First-principles data

## amorphous-phase GeSe, reaction Ge-Ge + H2 → Ge-H + H-Ge of one molecule with one Ge-Ge bond, at one 2.65 Å bond selected for low transition-state energy, attacked Ge coordinated by 2 Se and 2 Ge, leaving Ge by 2 Se and 2 Ge, its other bonds at 92°, 114° and 116° to the breaking bond
transition-state theory on r2SCAN+rVV10 results
remark: not checked against measurements; a learned potential made the glass; no tunnelling or back reaction
decadic logarithm of the kinetic prefactor in s⁻¹ with the zero-point vibrational term at 25 °C: 13.0
base-10 logarithm of the unimolecular rate constant in s⁻¹ for reaction of the pre-reactive complex at 400 °C: 5.4
lg r at 400 °C (reaction frequency r per bond in s⁻¹, gas uptake equilibrated at 1 bar): -2.2
decadic logarithm of the kinetic prefactor in s⁻¹ with the zero-point vibrational term at 400 °C: 12.7
base-10 logarithm of the unimolecular rate constant in s⁻¹ for reaction of the pre-reactive complex at 900 °C: 8.4
lg r at 900 °C (reaction frequency r per bond in s⁻¹, gas uptake equilibrated at 1 bar): 2.0

## Ge(111), with one H on each top Ge atom, etch step (*Ge)GeH2Cl → *GeCl + GeH2(g) (GeH2 leaving), 1.25 nm² cell
r2SCAN+rVV10 results
remark: this method missed its lab check on desorption
energy of reaction to form the isolated products: 2.29 eV

## hydroxylated monoclinic (-111) HfO2 with surface densities of 2.3 × 10¹⁴ cm⁻² terminal OH, 2.3 × 10¹⁴ cm⁻² bridging OH and 2.3 × 10¹⁴ cm⁻² H2O, F atom (bonded to Hf of the surface; accepting 2 H bonds from O) of reacted HF (split into F (on Hf) and H (on O)), surface concentration Γ = 0.76 nm⁻²
r2SCAN on r2SCAN+rVV10 geometries results
remark: other products may be lower
Bader effective charge of fluorine in the ground state: -0.79 e
Bader charge of F with the core hole (hole charge included): -0.02 e
Bader electron gain ΔN of the adsorbate in response to core ionization (overestimates the transferred charge): 0.23

## amorphous Ga-Zn-O with Ga:Zn = 1:5, mean spectrum of 8 random O atoms, pristine, quenched model 2, 1 eV broadening, energies calibrated against the measured ZnO peak
r2SCAN with half a core hole results
remark: not checked against measurements; a learned potential made the glass
X-ray absorption cross-section σ at O K-edge peak 1 of 2: 1.02 Mb
O K-edge absorption cross section at the 2nd of 2 peaks: 1.10 Mb

## rutile TiO2 (P42/mnm), vanadium (V, which isn't a vacancy) on Ti's site, net spin 1 μB at charge 0 and 2 μB at charge -1
DD-r2SCAN results
remark: depends on the cell's size
(−1/0) acceptor level above the valence band: 2.18 eV
(−1/0) acceptor level below the conduction band: 1.30 eV

## Nb-substituted cubic SrTiO3 (Pm-3m) ([Nb] = 6.2×10²⁰ cm⁻³, 3.7% of Ti sites), neutral dopants in a periodic supercell, undoped r2SCAN lattice parameters, without SOC
TASK on r2SCAN geometries results
remark: not checked against measurements; forms that distort the whole host were lower
EF − EC (rigid-band approximation, undoped host at the same electron concentration): 0.102 eV
DOS(EF) of the pristine host under equivalent rigid-band electron doping: 1e+22 per eV per cm³

## non-crystalline InGaZnO4 with 6.9 surface OH per nm², reaction O-AlMeCl* + H2O → O-AlCl(OH)* + CH4 (co-reactant's ligand exchange; following O-H* + AlMe2Cl → O-AlMeCl* + CH4; the grafted Al is bonded to one O and one OH of the surface), 1.16 nm² surface cell
ωB97M-V//r2SCAN+rVV10 results
remark: r2SCAN+rVV10 missed its lab check on barriers; a higher saddle may lie on the way; one patch of a glass that a learned potential made; other bonds change too; the barrier may be largely the molecule's release from another site
forward activation energy, maximum minimum-to-transition-state rise: 1.43 eV
transition-state energy relative to the separated reactants: 0.52 eV
activation energy of the reverse step, largest rise from a minimum to a saddle: 2.26 eV

## adsorbate-free Ru(0001), band of the Mo-O stretch of O bonded to Mo and Ru (one mode per cell) at the reacting site after the step MoO2Cl* → MoO2* + Cl* (earlier: MoO2Cl2 dissociates at its bond to Cl), cell area 1.0 nm²
PBEsol results
remark: the product may have lower forms
d_avg of the bonds involved in the stretching mode: 1.807 Å